SnPbSi14 (P-42m, No. 111) | GFN1-xTB (tight binding) | bulk modulus: 78 GPa
Ti3Mo3C4Si2 (P3m1, No. 156) | SevenNet-l3i5 (machine-learned potential) | bulk modulus: 214 GPa
ZnSnPAs (I212121, No. 24) | SevenNet-l3i5 (machine-learned potential) | bulk modulus: 59 GPa
cubic KMnF3 | DFT (r2SCAN) | bulk modulus: 72 GPa [experiment: bulk modulus 64.89 GPa (perovskite, single crystal, 298 K, adiabatic, ultrasonic pulse)]